Simulation summary

transition-state theory on r2SCAN+rVV10 run on amorphous silicon oxycarbide with 9% C and no H (modelled as Si42C10O64), reaction Si-O + NH3 → Si-NH2 + H-O of one molecule with one Si-O bond, at one 1.66 Å bond picked as typical, with the attacked Si bonded to 3 O and 1 C, and the leaving O to 2 Si at an angle of 129° to the bond (remark: not checked against measurements; the glass is a bond-switching model; other bonds change too; may be several orders of magnitude too high; includes the molecule's move from another atom, where it may react more easily; no tunnelling or back reaction) finished: intrinsic rate constant at 25 °C with the molecule in place at the bond (log10 of the value in s⁻¹) = -21.5